Calculations on the reaction 3 Mo(CO)6(g) + SiH3N(CH3)2(g) → Mo3Si(s) + CH3NCH2(g) + 18 CO(g) + 2 H2(g) with ωB97M(2) with measured sublimation enthalpies and rev-vdW-DF2's formation energy of the solid (remark: the same calculation in ωB97M-V missed its lab check) yield a reaction enthalpy at 298 K of 9.12 eV.

With ωB97M-V with measured sublimation enthalpies and rev-vdW-DF2's formation energy of the solid, we obtain for the reaction of Ti(C6H6)2(g) with 2 SiCl4(g) and 4 H2(g) to give TiSi2(s), 2 C6H6(g) and 8 HCl(g) (remark: this method missed its lab check) a reaction enthalpy at 298 K of 3.60 eV.

Calculations on the overall reaction Mo(CH2CHCHCH2)3(g) + 3 CH3OH(g) → Mo(s) + 6 C2H4(g) + 3 HCHO(g) with CCSD(T) with measured sublimation enthalpies yield a reaction enthalpy at 298 K of 2.38 eV.

Calculations on the reaction Ir(MeCp)(cod)(g) + 9/2 chd(g) → Ir(s) + 9/2 C6H6(g) + 7 C2H4(g) (chd: 1,3-cyclohexadiene, cod: 1,5-cyclooctadiene) with ωB97M(2) with measured sublimation enthalpies (remark: the same calculation in ωB97M-V missed its lab check) yield a reaction enthalpy at 298 K of 1.74 eV.

Calculations on the reaction Rh(acac)(CO)2(g) + 27/2 H2O2(g) → Rh(s) + 7 CO2(g) + 17 H2O(g) (acac: acetylacetonate) with ωB97M(2) with measured sublimation enthalpies (remark: the same calculation in ωB97M-V missed its lab check) yield a reaction enthalpy at 298 K of -45.36 eV.

With CCSD(T) with measured sublimation enthalpies, we obtain for the reaction Ru(C2H5)Cp(CO)2(g) + 5/2 N2H4(g) → Ru(s) + C2H4(g) + 5 HCN(g) + 2 CO(g) + 11/2 H2(g) a reaction enthalpy at 298 K of 4.79 eV.

Calculations on the reaction Ir(EtCp)(cod)(g) + AlH3(N(CH3)3)(g) → IrAl(s) + cyclo[C(CHCH3)CHCHCHCH](g) + 5 C2H4(g) + HCN(g) + 2 H2(g) (cod: 1,5-cyclooctadiene) with ωB97M(2) with measured sublimation enthalpies and rev-vdW-DF2's formation energy of the solid (remark: the same calculation in ωB97M-V missed its lab check) yield a reaction enthalpy at 298 K of 4.07 eV.

With ωB97M(2) with measured sublimation enthalpies and rev-vdW-DF2's formation energy of the solid, we obtain for the reaction NiCp2(g) + 2 SiH4(g) → NiSi2(s) + 2 CpH(g) + 3 H2(g) (remark: the same calculation in ωB97M-V missed its lab check) a reaction enthalpy at 298 K of -1.24 eV.

With ωB97M(2) with measured sublimation enthalpies and rev-vdW-DF2's formation energy of the solid, we obtain for the reaction 5 RhF6(g) + 13 SiH3CH3(g) → Rh5Si3(s) + 10 SiF3CH3(g) + 39/2 H2(g) + 3 CH3(g) (remark: the same calculation in ωB97M-V missed its lab check) a reaction enthalpy at 298 K of -91.14 eV.

With ωB97M(2) with measured sublimation enthalpies and rev-vdW-DF2's formation energy of the solid, we obtain for the reaction of MoO2Cl2(g) with 5 SiH4(g) to give MoSi2(s), SiCl2(g), 2 SiO(g) and 10 H2(g) (remark: the same calculation in ωB97M-V missed its lab check) a reaction enthalpy at 298 K of 0.43 eV.

Calculations on the reaction 3 IrF6(g) + 19/2 SiH3N(CH3)2(g) → Ir3Si5(s) + 9/2 SiF4(g) + 19/2 HN(CH3)2(g) + 19/2 H2(g) with ωB97M(2) with measured sublimation enthalpies and rev-vdW-DF2's formation energy of the solid (remark: the same calculation in ωB97M-V missed its lab check) yield a reaction enthalpy at 298 K of -47.68 eV.

Calculations on the reaction Ti(CH3CH(CH3)O)4(g) + 3/2 [AlH(CH3)2]2(g) → Al3Ti(s) + 4 CH3C(CH3)O(g) + 3/4 C2H4(g) + 2 H2(g) + 9/2 CH4(g) with ωB97M(2) with measured sublimation enthalpies and rev-vdW-DF2's formation energy of the solid (remark: the same calculation in ωB97M-V missed its lab check) yield a reaction enthalpy at 298 K of 4.00 eV.